1. Cd<sub>2</sub>HgZnS<sub>4</sub> (P1, triclinic), neutral F at an interstitial site (F<sub>i</sub>), simulation box of 32 atoms: DFT-r2SCAN largest displacement of a host atom 0.268 angstrom
2. cubic CsVF<sub>3</sub>, neutral interstitial F (F<sub>i</sub>), simulation box of 30 atoms: DFT-r2SCAN largest displacement of a host atom 1.054 angstrom
3. CsMg<sub>2</sub>Zn<sub>2</sub>As<sub>3</sub> (Pmmm, orthorhombic), neutral He at an interstitial site (He<sub>i</sub>), simulation box of 32 atoms: DFT-r2SCAN largest displacement of a host atom 0.091 angstrom
4. GaAlNP (Pmn2<sub>1</sub>, orthorhombic), neutral interstitial N (N<sub>i</sub>), simulation box of 32 atoms: DFT-PBEsol largest displacement of a host atom 0.522 angstrom
5. B<sub>3</sub>Si (Imma, orthorhombic), neutral missing Si atom (VSi) (site 2 of 2), simulation box of 32 atoms: DFT-r2SCAN largest displacement of a host atom 0.277 angstrom
6. MnCr<sub>2</sub>S<sub>4</sub> (P-1, triclinic), neutral interstitial Mn (Mn<sub>i</sub>), simulation box of 28 atoms: DFT-PBEsol largest displacement of a host atom 0.165 angstrom
7. PbO (I4/m, tetragonal), neutral interstitial Pb (Pb<sub>i</sub>), simulation box of 24 atoms: r2SCAN+rVV10 largest displacement of a host atom 0.847 angstrom
8. Mo4S5Te3 (Pm), neutral S interstitial, 24-atom cell: r2SCAN+D3(BJ) largest displacement of a host atom 1.725 angstrom
9. Ga<sub>2</sub>B<sub>5</sub>P<sub>6</sub>Sb (R3m, rhombohedral), neutral missing B atom (VB) (site 5 of 5), simulation box of 42 atoms: DFT-r2SCAN largest displacement of a host atom 1.717 angstrom
10. La<sub>2</sub>Pd<sub>3</sub>Zn<sub>4</sub>Al (P-4m2, tetragonal), neutral He at an interstitial site (He<sub>i</sub>), simulation box of 30 atoms: DFT-r2SCAN largest displacement of a host atom 0.314 angstrom
11. MgZr<sub>2</sub>Pt<sub>2</sub> (P4/mbm, tetragonal), neutral H at an interstitial site (H<sub>i</sub>), simulation box of 30 atoms: DFT-r2SCAN largest displacement of a host atom 0.236 angstrom
12. Ca<sub>2</sub>OsInO<sub>6</sub> (P2<sub>1</sub>/c, monoclinic), neutral missing O atom (VO) (next to 1 Os), simulation box of 40 atoms: DFT-r2SCAN (remark: not the ground state) largest displacement of a host atom 0.597 angstrom